Calculations on AlGa₂As₃ (010) [#36] (10.4 Å thick layer) with HSE06@PBE yield a VBM depth below vacuum of 5.4 eV.